DFT-PBEsol gives neutral V_{Ir} (next to 10 Ir and 2 Zn) in Ir7Zn (space group Fm-3m, cubic) (32-atom cell) a mean density of states in a window of roughly ±0.4 eV centred on EF of 0.828 states/eV per atom.
DFT-PBEsol gives Cd substituting for Zn in TiPd2Zn (space group I4/mmm) (20% Cd) (remark: doubtful: the average over energy may be far from the value at the Fermi level itself, and can even change the other way) a mean density of states in a window of roughly ±0.4 eV centred on EF of 0.724 states/eV per atom.